Computed values

Mg₂RhPt (P4/mmm, tetragonal) was studied in r2SCAN, where its ε″ (interband, 3 eV) equals 9.3 and its ε″ (interband, 5 eV) equals 5.2.

Within r2SCAN, Ba₃AuGa (Fmmm, orthorhombic) is found to have an ε″ (interband, 3 eV) of 5.6 and an ε″ (interband, 5 eV) of 5.1.

Within r2SCAN, LaRh₂SbP (P4/nmm, tetragonal) is found to have an ε″ (interband, 0.5 eV) of 44, an ε″ (interband, 0.75 eV) of 32, an ε″ (interband, 1 eV) of 23, an ε″ (interband, 1.25 eV) of 20, an ε″ (interband, 1.5 eV) of 21 and an ε″ (interband, 2 eV) of 16.

Mg₃Cu₈Ga (R3m, rhombohedral) was studied in r2SCAN, where its ε″ (interband, 3 eV) equals 8.1 and its ε″ (interband, 5 eV) equals 4.9.